[DFT (r2SCAN)] TaWS3Te, Sb substituting for Te in a sheet, 1 in 6: lattice constant a = 3.257 Å, lattice constant b = 5.835 Å, height between the outermost atoms = 3.706 Å, mean distance from the doped site to its 3 nearest neighbours = 2.909 Å, change in area per atom = 0.054 %
[HLE17] CsKIn2Pb2 (P4mm) (remark: doubtful): density of states within about 0.4 eV of the Fermi level = 0.235 states/eV per atom
[optB88-vdW] Sr3Ni4Cu4 (I-42m): density of states within about 0.4 eV of the Fermi level = 0.735 states/eV per atom
[DFT (r2SCAN)] CaSc4Se5 (C2/m): density of states within about 0.4 eV of the Fermi level = 0.466 states/eV per atom